When cubic Ba₂PtNiSe₆ [Fm3̄m] is calculated with r²SCAN, the density of electronic states g(E) within roughly 0.2 eV on either side of the Fermi level is 0.887 states/eV per atom, the Hill-averaged shear modulus G_H is 8.23 GPa, the VRH Young's modulus is 23.72 GPa, the elastic modulus C11 is 87.84 GPa, the elastic modulus C12 is 56.94 GPa and the elastic modulus C44 is 5.25 GPa.